First-principles data

La-Lu-Zr-Ga compound LaLuZrGa₂ (space group #119), at a pressure of 8 GPa by WC -> density of states within about 0.2 eV of the Fermi level 0.985 states/eV per atom